crystal	case	functional	remark	core-electron binding energy shift ΔCEBE of Zn 2p from the Zn mean in the defect-free film [eV]
In-Zn-O in the amorphous phase (In:Zn at. ratio 1:2)	Zn atom (neighbours O at 1.94, 2.02, 2.05 and 2.23 Å; H at 1.66 Å; nearest metal In at 2.90 Å; 1.66 Å from the defect) at an O vacancy holding two H (charge 0; as two H on metals; the missing O was bonded to 2 In and 1 Zn; nearest metals Zn at 1.8 Å, In at 1.9 Å, In at 2.4 Å, In at 3.1 Å and Zn at 3.6 Å)	HSE06 ΔSCF on r2SCAN geometries	not checked against measurements; a learned potential made the glass	0.04